Calculated properties

BiSb3Te3S3 (space group Cm) was studied in r2SCAN+SOC (remark: The undoped crystal's own electrons and holes change the coefficient by 10 μV/K or more up to 10¹⁸ per cm³ at 300 K, up to 10¹⁹ at 600 K and up to 10¹⁹ at 900 K, and the second set's often at heavier doping and lower temperature too. Those values, of which some even have their sign reversed, hang on the gap, and on giving electrons and holes the same relaxation time. r2SCAN usually makes a gap too narrow. HSE06 gives these bands a gap of 0.27 eV), where its intrinsic σ/τ along the most conductive axis at 300 K equals 0.067 ×10¹⁸ per Ω m s, its intrinsic σ/τ along the most conductive axis at 600 K equals 0.62 ×10¹⁸ per Ω m s, its intrinsic σ/τ along the most conductive axis at 900 K equals 1.9 ×10¹⁸ per Ω m s, its undoped conductivity-to-relaxation-time ratio in the second most conductive principal direction at 300 K equals 0.045 ×10¹⁸ per Ω m s, its undoped conductivity-to-relaxation-time ratio in the second most conductive principal direction at 600 K equals 0.42 ×10¹⁸ per Ω m s and its undoped conductivity-to-relaxation-time ratio in the second most conductive principal direction at 900 K equals 1.3 ×10¹⁸ per Ω m s.
Within r2SCAN+SOC, BaZnAsF (space group P4/nmm) (remark: The undoped crystal's own electrons and holes change the coefficient by 10 μV/K or more up to 10¹⁸ per cm³ at 600 K and up to 10¹⁹ at 900 K, and the second set's often at heavier doping and lower temperature too. Those values, of which some even have their sign reversed, hang on the gap, and on giving electrons and holes the same relaxation time. r2SCAN usually makes a gap too narrow. HSE06 gives these bands a gap of 0.91 eV) is found to have an intrinsic σ/τ at 300 K of 0.00017 ×10¹⁸ per Ω m s, an intrinsic σ/τ at 600 K of 0.054 ×10¹⁸ per Ω m s and an intrinsic σ/τ at 900 K of 0.47 ×10¹⁸ per Ω m s.